Within MACE-MPA-0 (machine-learned potential), Ti₃MoSi₂ in Fmm2, no. 42 (-1% uniaxial strain parallel to [010]) (remark: without LO-TO splitting) is found to have a top optical phonon of 351 cm-1.

Ag₂Rh₅ in I4/mmm, no. 139 was studied in DFT-r2SCAN (remark: without LO-TO splitting), where its top optical phonon equals 233 cm-1.

Within MACE-MPA-0 (machine-learned potential), V2W3C5 in Amm2 (remark: without LO-TO splitting) is found to have a top optical phonon of 620 cm-1.

Within PET-OMat-S+D3(BJ) (machine-learned potential), Ga₂Al₅Sb₇ in R3m, no. 160 (remark: without LO-TO splitting) is found to have a top optical phonon of 332 cm-1.